First-principles data

Compound & Space group & System & Functional & Remark & Result \\
\hline
baddeleyite-type hafnium oxide & - & substitutional scandium impurity at the hafnium site neighboring lithium at an interstitial site, charge +1, spin 1/2, about C1 symmetry, nucleus: Hf with 7 O at 2.04 to 2.21 Å, 2.21 Å from the atom with the most spin & DFT-HSE06 & the isotropic part lacks core polarization & isotropic component of the ¹⁷⁷Hf hyperfine tensor -13.5 MHz; ¹⁷⁷Hf anisotropic hyperfine parameter b (A∥ = a + 2b) -0.55 MHz \\
hexagonal lanthanum oxide & - & substitutional germanium impurity at the lanthanum site neighboring hydrogen at an interstitial site, C1 geometry, q = +2 & RPBE at r²SCAN's lattice & - & H–O bond length at the defect 0.984 Å; H...O separation between the hydrogen of the defect and the closest acceptor it points towards 1.853 Å \\
tetragonal Hf0.5Zr0.5O2 (P42/nmc) doped with nitrogen on 3.12% of the anion sites, charge-balanced by oxygen vacancies on 1.56% of the O sites & - & on a (111) polar-phase template at -2% epitaxial strain, in its own energetically favored orientation, one Hf16Zr16O61N2 quasirandom configuration & r²SCAN+rVV10 & not checked against measurements; the tetragonal cell is distorted, and is tetragonal only on average & direction-averaged optical permittivity 5.01 \\
Ni(iPr-amd)2(ads) → Ni(CH3CH(CH2)NC(CH3)NCH(CH3)CH3)(iPr-amd)(ads) + H(ads) on C2H5-precovered (3.0 per nm²) Al/Ni-terminated NiAl(110) & - & 1.64 nm² cell, iPr-amd: N,N'-diisopropylacetamidinate & optB88-vdW//rev-vdW-DF2 & the same calculation in rev-vdW-DF2 missed its lab check on clean surfaces' barriers; the surface itself rearranges; the clean surface was searched harder than the layer; it binds differently on the clean surface & ETS(covered) − ETS(clean), both relative to the gas phase 0.97 eV \\
HCOOH(ads) → CHOH(ads) + O(ads) on Mo(110) at a CH2CHCH2 precoverage of 2.7 nm⁻² & - & simulation cell of 1.12 nm² in the surface plane & harmonic transition-state theory on rev-vdW-DF2 & this method missed its lab check on clean surfaces' barriers; an adsorbed state may be short-lived & log10 of the reverse rate constant in s⁻¹ at 300 °C, per site at unit coverages -1.9 \\
loss of H⁺ and H2O from the neutral complex [Zr(C3H2O4)2(H2O)4] to form [Zr(C3H2O4)2(OH)(H2O)2]⁻ in water & - & ligand, in any protonation state: malonate & PBE0-D3(BJ)/SMD//B3LYP-D4 with 12 explicit outer waters & the same calculation in ωB97M-V/SMD missed its lab check; the method's mean absolute error on like measurements is 2.2 log units & −log Ka at 25 °C -1.1 \\
reaction of ZrHF3 with H2 to form ZrH2F2 and HF in the gas phase & - & - & ωB97X-D3(BJ) & - & R_Zr–F (reacting bond in reactant 1) 1.90 Å; Mayer bond order of the reacting Zr-F bond in the first reactant 0.94; Hirshfeld charge of Zr in the first reactant 0.95 e; hydrogen-hydrogen internuclear separation in the reacting bond of the second reactant 0.76 Å; Mayer bond order of the reacting H–H bond in the second reactant 1.00 \\
α-cristobalite SiO2(101) bearing 4.9 Si-H bonds per nm² & - & O atom (in HO2; bonded to O, and to Si of the surface) of reacted O2 (turned into HO2 (with H from the slab, on Si)), adsorption density 0.61 nm⁻² & PBEsol ΔSCF on r²SCAN+rVV10 geometries & not checked against measurements; other products may be lower; less sure, as electrons probably drifted into a level that the hole pulls down & O 1s CLS relative to O coordinated to 2 H in an isolated H2O molecule -0.89 eV \\
2H-WSe2 (P63/mmc) with F on 6.25% of the Se sites (2.0×10²¹ cm⁻³) & - & bulk layered crystal, periodic array of neutral dopants, at the undoped r2SCAN+rVV10 lattice, site symmetry m, no spin-orbit coupling & LAK on r²SCAN+rVV10 geometries & not checked against measurements; another form is close in energy, and other methods may prefer it; other states lie between the host-like edges & computed Eg(doped) − Eg(undoped), taken between host-like band edges 0.052 eV \\
the reaction Cu(P(CH3)3)(acac)* → Cu(P(CH3)3)* + acac* on Al/Cu-terminated η2-CuAl(001) (axes b < c < a) & - & acac: acetylacetonate & rev-vdW-DF2 & - & Cu–O distance in the transition state, breaking bond 3.00 Å; ν_imag of the transition state (magnitude, slab frozen) 34 1/cm; Bader charge on the adsorbate in the transition state (net) -1.12 e; zero-point energy correction to the forward activation energy 0.02 eV \\
2×1-reconstructed Si(001) with all other surface sites terminated by H & - & reaction Br* + H* → HBr(g) (recombinative desorption) at facing atoms of two dimer rows (Si-Br and Si-H), periodic cell with a 2.36 nm² cross section & r²SCAN+rVV10 & not checked against measurements & reaction energy to the separated products 3.28 eV \\
Mo(C6H6)2 adsorbed on Si-terminated tetragonal MoSi2(112) precovered with 4.8 H per nm² & - & 1.65 nm² cell & r²SCAN+rVV10//rev-vdW-DF2 & the same calculation in rev-vdW-DF2 missed its lab check on clean surfaces & adsorption energy (negative values indicate binding) -1.22 eV; E_ads − E_ads(clean surface), positive if weaker -0.10 eV \\
H/Ge(001)-(2×1) (fully covered apart from the reacting sites) & - & band of the antisymmetric stretch of H bonded to B and Ge (mixed with the symmetric stretch of H bonded to B and Ge; one mode per cell) at the reacting site after the step B2H6(g) → BH3* + BH3(g) (at the two atoms of one dimer (bare Ge and bare Ge)), lateral cell size 2.6 nm² & rev-vdW-DF2 & not checked against measurements; the product may have lower forms & IR intensity per cell with the field normal to the surface 5.1 km/mol \\
β-Ga2O3 & C2/m & N on O's site next to a vacancy of Ga, on the Ga site with 4 O neighbours at a mean 1.84 Å and the O site with 3 Ga neighbours at a mean 1.87 Å, net spin 0 μB at charge +2 and 1 μB at charge +1 & DFT-r2SCAN & one charge is never the lowest (negative U); the same atoms are lower as another defect; it has rearranged away from the named sites; this method missed its lab check & (2+/+) double donor level above the valence band 1.69 eV; (2+/+) double donor level below the conduction band 1.34 eV \\
unpassivated tetragonal W2N(001) slab with the β-Mo2N structure & - & ordered monolayer of the carboxylic acid C5H10O2 (R-COOH → RCOO* + ½ H2, R = butyl), molecules packed at 5.46 per nm², 1 to a cell & optB88-vdW on rev-vdW-DF2 geometries & not checked against measurements; the uncoated surface has a lower, rebuilt form & reaction energy per molecule relative to the uncoated surface and gas-phase molecules (negative = favorable) -3.34 eV \\
hydroxylated anatase TiO2(001) surface (4.7 terminal OH/nm²) & - & Cl atom (bonded to Al; accepting an H bond from O) of intact adsorbed AlMe2Cl, adsorption density 0.78 nm⁻² & r²SCAN on r²SCAN+rVV10 geometries & the real surface's full reconstruction is left out; at best metastable, as a reacted form is lower & initial-state Bader charge of Cl (no core hole) -0.81 e; atoms-in-molecules (AIM) charge on Cl with the core vacancy present and its charge counted 0.00 e; gain in QTAIM electron population of the adsorbate due to the core hole (exaggerates the charge transfer) 0.10 \\
adsorbed Cl atom on free-standing monolayer 2H-MoS2 under 2% biaxial compressive strain & - & - & r²SCAN+rVV10 + spin-orbit coupling & such values missed their lab check & (+/0) donor level above the valence band 0.12 eV; (+/0) donor level below the conduction band 1.81 eV; Fermi-level position of the +1/0 charge-state transition, with the vacuum level as zero -5.92 eV; (0/-) acceptor level above the valence band 1.07 eV; (0/-) acceptor level below the conduction band 0.85 eV; Fermi-level position of the 0/-1 charge-state transition, with the vacuum level as zero -4.96 eV \\
rutile SnO2 & P42/mnm & Cu on Sn's site, net spin 2 μB at charge -1 and 1 μB at charge -2 & DD-r²SCAN & - & (-/2-) double acceptor level above the valence band 2.91 eV; (-/2-) double acceptor level below the conduction band 1.08 eV \\
wurtzite AlN & P63mc & Ir on Al's site, charge -1, spin 3/2, about C3v symmetry, nucleus: N with 4 Al at 1.89 to 1.90 Å, 3.23 Å from the atom with the most spin & DD-PBE0 on HSE06 geometries & - & ¹⁴N isotropic hyperfine coupling constant 2.14 MHz; dipolar hyperfine coupling T of ¹⁴N (A∥ = A_iso + 2T) 0.39 MHz; ¹⁴N nuclear quadrupole coupling constant -0.06 MHz; net unpaired spin inside the atomic Voronoi polyhedron 0.024 electrons \\
gallium arsenide (GaAs) & F-43m & B_Ga at the Ga core of the Lomer edge dislocation, Burgers vector 1/2⟨110⟩, line along ⟨110⟩, glide plane (001), core structure: 5/7 ring, one defect per 16.0 Å of line & DFT-r2SCAN & this method missed its lab check in Si; the crystal between the cell's cores is strongly sheared & dislocation binding energy for a Fermi level 0.24 eV above the valence band maximum, positive if attractive 1.09 eV; dislocation binding energy for a Fermi level 0.37 eV above the valence band maximum, positive if attractive 1.09 eV \\
the reaction Ir(CH2CH)(C2H4)* → Ir(CH2CH)* + C2H4* on Ir(100) & - & - & optB88-vdW//rev-vdW-DF2 & the same calculation in rev-vdW-DF2 missed its lab check; the saddle is mainly another motion than the bond's breaking & barrier height from the adsorbed reactant to the transition state 0.81 eV \\
rutile-phase GeO2 (space group P42/mnm) with 4.17% of the Ge atoms replaced by Sb (1.5×10²¹ cm⁻³) & - & periodic charge-neutral doping, pristine r2SCAN lattice constants, SOC not included & TASK on r²SCAN geometries & not checked against measurements & EF − E_CBM of the pure host at equal electron concentration with a homogeneous compensating background charge 1.218 eV \\
TiC & Fm-3m & Ge on Ti's site & DFT-r2SCAN & - & Bader charge on Ge 1.64 e; local magnetic moment on Ge 0 μ_B; shortest Ge-C interatomic distance 2.16 Å \\
third transition state in the aqueous cleavage of the Ge-O bond of Ge(OH)F2-OSiH3 (a cluster model of SiGe's oxide) by OH⁻ & - & 3 further explicit waters, etchant at 1 mol/L, associative path; at this point: Ge-O forms & B3LYP-D4/C-PCM & - & Ge–O_LG distance (LG: leaving group) 1.807 Å; imag. freq. (abs. value) 77 1/cm; germanium–oxygen separation along the forming bond 2.733 Å; ∠(incoming group···central atom–leaving group) 179 deg \\